Formula  Symmetry  System  Functional  Remark  Result  observed
SnSTe  P21/c  -  LDA  -  volume 30.2 Å³/atom  -
WZrS2Te2  P3m1  under an applied pressure of 2 GPa  r2SCAN+rVV10  -  unit cell dimension a 3.502 angstrom; cell parameter along the c axis 12.89 angstrom; theoretical density 7.209 g cm⁻³; average nearest-neighbour interatomic distance 2.590 angstrom; smallest first-neighbour distance of sulfur 2.462 angstrom; maximum distance from S to its first-shell neighbors 2.499 angstrom  -
Cs2Ga2BrCl5  P1  -  HSE12s  -  calculated E_g^dir 4.873 eV  -
antiperovskite InNi3C  -  -  SevenNet-l3i5 (machine-learned potential)  -  volume 11.6 Å³/atom  -
Cu2CdO3  Pmmn  -  PBEsol+DMFT  -  largest paramagnetic-state d-shell local moment at long times 0.829 μB; largest instantaneous d-shell magnetic moment 0.934 μB  -
Be3CdSeTe3  Amm2  -  r2SCAN  -  hole effective mass (harmonic mean over directions) 0.321 m_e  -
Ni2HfSi2  Fmmm  -  PET-OMAD-S (machine-learned potential)  -  θ_D from elastic constants 393.6 K  -
Ga2InAlS4Se2  P1  -  HSE06  -  calculated E_g^dir 1.796 eV  -
D1a Ni4W  -  +2.4% [110] uniaxial strain, lateral dimensions fixed  PBEsol  without LO-TO splitting  highest-frequency Γ mode without LO–TO splitting 263 cm⁻¹  -
SnAgBaSb  Cmcm  in the BaCuSnSb lattice  PBEsol  -  DOS near E_F (about ±0.2 eV) 0.350 states/eV per atom  -
Ba3SrZnAu  Pmm2  -  r2SCAN  -  theoretical density 5.035 g cm⁻³; average nearest-neighbour interatomic distance 3.394 angstrom; unit cell dimension a 5.578 angstrom; cell parameter along the b axis 5.685 angstrom; cell parameter along the c axis 7.924 angstrom; Sr–neighbour distance averaged over the 4 closest atoms 3.423 angstrom  -
cadmium selenogallate (CdGa2Se4)  P-42m  -  AM05  doubtful  mean electronic dielectric constant ε_∞ 7.464; static refractive index n(0) averaged over directions 2.732  CdGa2Se4 (I-4): electronic permittivity 6.7 (in the basal plane)
Sc3AsS2  Immm  -  PBEsol  -  DOS near E_F (about ±0.2 eV) 0.432 states/eV per atom; G_VRH 61.71 GPa; Young's modulus E in the Hill approximation 154.2 GPa; Poisson's ratio (Hill) 0.249; polycrystalline P-wave velocity 6.622 km s⁻¹; isotropic aggregate V_S 3.826 km s⁻¹  -
Ba4H4AtCl3  I4mm  -  WC  -  calculated E_g 3.13 eV  -
AuAgIr2Lu4C2  I4/mmm  -  vdW-DF-C09  -  DOS near E_F (about ±0.2 eV) 0.275 states/eV per atom  -
Rb2SiSe3  P-1  -  r2SCAN  -  m_e* 0.89 m_e  -